DFT results

## HgZnSeTe (R3m)
MACE-MPA-0 (machine-learned potential) results
atomic volume: 30.2 Å3/atom

## TlGaAs₂ (P4/mmm)
DFT-PBEsol results
atomic volume: 22.0 Å3/atom